Simulation summary

Formula  Theory  q(Ir) (Hirshfeld, reactant 1) [e]  Cl-Cl bond length (reacting bond, second reactant) [Å]  Mayer bond order of the reactive chlorine–chlorine bond in reactant 2  Reaction-site Cl charge in the second reactant from Hirshfeld population analysis [e]
gas-phase oxidative addition IrCp(CO) + Cl2 → IrCpCl2(CO)  ωB97X-D3(BJ)  0.03  1.98  1.10  0